CsSc2Se4 (space group R-3m) | r2SCAN+rVV10 | bulk modulus 29 GPa
LaAg₃₅ (space group P4/mmm, #123) | r²SCAN | net moment 0.00 μB/atom
K₁₅MgIn₁₅SnO₃₂ (space group Cm, #8) | r²SCAN | volume 14.5 Å³/atom
Y₃RuTe₂ (space group C2/m, #12) | r²SCAN | calculated band gap 0.00 eV
Be₂GaPN₄(110) surface (space group I4̄, #82) | r²SCAN | ionization energy 5.95 eV
CaScHf₃N₅(101̄7) surface (space group R3m, #160) | r²SCAN | surface energy 1.74 J/m2
Li₂Mg₁₀N₃F₁₃ (space group I4/mmm, #139) | r2SCAN+rVV10 | shear modulus 74 GPa | Young's modulus 180 GPa
Mg2SnS4 (space group Pnma), In on Sn's site | the study of a defect (r2SCAN, against HSE06's band edges, with one trapped carrier's self-interaction removed) | defect's formation energy in mid-gap, under the growth that favours it 0.45 eV